First-principles data

* amorphous Si₃N₄, surface groups: 4.3 NH₂/nm² + 4.3 NH/nm², bis(cyclopentadienyl)ruthenium adsorbed on a full inhibitor layer of acetylacetone (enol) (bound by Hacac + NH2* → C5H7O2* + NH3; 3.4 per nm²), 1.16 nm² supercell: ωB97M-V//r2SCAN+rVV10 (remark: not checked against measurements; one patch of a glass that a learned potential made; the slab has a lower form) energy of molecular adsorption, with negative values meaning bound -0.72 eV
* amorphous SiO₂ surface with an OH density of 4.1 nm⁻², H2 adsorbed on a full inhibitor layer of (dimethylamino)trimethylsilane (bound by SiMe3(NMe2) + H* → SiC3H9* + C2H7N; 2.8 per nm²), 1.45 nm² supercell: r2SCAN+rVV10 (remark: this method missed its lab check on layers' densities and losses; one patch of a glass that a learned potential made; the slab has a lower form) energy of molecular adsorption, with negative values meaning bound -0.03 eV
* amorphous Al₂O₃ surface with an OH density of 7.2 nm⁻², WCl5 adsorbed on a full inhibitor layer of bis(dimethylamino)dimethylsilane (bound by SiMe2(NMe2)2 + H* → SiC4H12N* + C2H7N; 1.8 per nm²), 1.11 nm² supercell: HSE06-D3(BJ)//r2SCAN+rVV10 (remark: not checked against measurements; it binds more strongly between the inhibitors; one patch of a glass that a learned potential made; the slab has a lower form) energy of molecular adsorption, with negative values meaning bound -1.09 eV
* clean (110) surface of molybdenum, tetrakis(dimethylamido)molybdenum adsorbed on a full inhibitor layer of butanethiol (bound by BuSH → C4H9S* + ½ H2; 5.9 per nm²), 1.54 nm² supercell: optB88-vdW//r2SCAN+rVV10 (remark: not checked against measurements) energy of molecular adsorption, with negative values meaning bound -0.65 eV
* clean (111) surface of copper, bis(cyclopentadienyl)ruthenium adsorbed on a full inhibitor layer of aniline (bound by aniline → C6H6N* + ½ H2; 5.4 per nm²), 1.48 nm² supercell: r2SCAN+rVV10 (remark: not checked against measurements) energy of molecular adsorption, with negative values meaning bound -0.46 eV
* clean (0001) surface of ruthenium, HfCl4 adsorbed on a full inhibitor layer of acetic acid (bound by AcOH → C2H3O2* + ½ H2; 7.6 per nm²), 1.57 nm² supercell: rev-vdW-DF2//r2SCAN+rVV10 (remark: not checked against measurements) energy of molecular adsorption, with negative values meaning bound -0.31 eV
* Si(100)-(2×1), with one H on each dimer atom, carrying the product of Mo(CO)6 → Mo(CO)5* + CO, H2 adsorbed, 1.18 nm² supercell: optB88-vdW//r2SCAN+rVV10 (remark: not checked against measurements) energy of molecular adsorption, with negative values meaning bound -0.10 eV
* amorphous HfO2 with 6.7 OH per nm², (cyclopentadienyl)tris(dimethylamido)hafnium adsorbed on a full inhibitor layer of hexanethiol (bound by HexSH + OH* → C6H13S* + H2O; 4.2 per nm²), less one molecule per cell,, 1.19 nm² cell: HSE06-D3(BJ)//r2SCAN+rVV10 (remark: not checked against measurements; one patch of a glass that a learned potential made; the reference layer relaxed to a lower form) energy of molecular adsorption, with negative values meaning bound -0.94 eV